Computed values

Calculations on a free-standing (001) slab of nonpolar orthorhombic (Pbcn) HfO₂ with 6 cation layers (Miller indices referred to a 4.9 × 5.7 × 5.2 Å cell, 2 H₂O adsorbed per 28 Å² surface cell on each side) with r2SCAN+rVV10 (remark: not checked against measurements) yield a cation sublattice layer spacing L1–L2 (L1 at the surface, both faces averaged) of 2.609 Å, a cation sublattice layer spacing L2–L3 (L1 at the surface, both faces averaged) of 2.599 Å and a cation sublattice layer spacing L3–L4 (L1 at the surface, both faces averaged) of 2.603 Å. With r2SCAN+rVV10, we obtain for an isolated slab with 5 metal-atom layers built from bulk ferroelectric Pca21 Hf₀.₅Zr₀.₅O₂ in the (111) orientation (clean slab, biaxial strain of +1.5%, polar axis along c, alternating Hf/Zr layers) (remark: not checked against measurements) an out-of-plane distance between metal-ion layers 1 and 2, numbered from the positively poled face of 2.867 Å, an out-of-plane distance between metal-ion layers 2 and 3, numbered from the positively poled face of 2.922 Å, an out-of-plane distance between metal-ion layers 3 and 4, numbered from the positively poled face of 2.909 Å and an out-of-plane distance between metal-ion layers 4 and 5, numbered from the positively poled face of 2.896 Å.